r2SCAN+rVV10//PBE0-D3(BJ) run on gas-phase reaction WOCl → WCl + O (remark: not checked against measurements) finished: reaction enthalpy at 298 K = 733.4 kJ/mol
ωB97M(2)//PBE0-D3(BJ) run on the gas-phase reaction GaEt → GaH + C2H4 (remark: not checked against measurements) finished: reaction enthalpy at 298 K = 116.5 kJ/mol